First-principles data

Compound & Space group & Theory & Result \\
\hline
Th3P4-type Ti3N4 & I-43d & PET-OMat-S (machine-learned potential) & average volume per atom 9.1 Å³/atom \\
CsRb2MgBr5 & Immm & GGA-PBEsol & calculated smallest direct gap 3.805 eV \\